We ran vdW-DF on a neutral missing N atom (v_{N}) in molybdenum mononitride (P6₃/mmc) (32-site supercell) and found that its density of states within about 0.4 eV of the Fermi level is 0.430 states/eV per atom.
We ran PET-OMat-S+D3(BJ) (machine-learned potential) on a neutral P antisite on the Ga site (P_{Ga}) in cubic gallium(III) phosphide (32-atom cell, Ga-rich growth conditions) and found that its formation energy is 3.39 eV.